DFT results

PBE+D3(BJ) run on GaAl2In9Te3Se9 in P31m, (0001) plane strained biaxially by -1% finished: volume = 29 Å3/atom